Calculated properties

* KScTe2 (space group I4/mcm): r²SCAN calculated electronic band gap 1.60 eV